Computed values

NaScS2 in R-3m, #166, Se-on-S substitution, sublattice concentration 1/14 | GGA-PBEsol | theoretical widest gap near the Fermi level 1.522 eV | theoretical gap between filled and empty levels 1.522 eV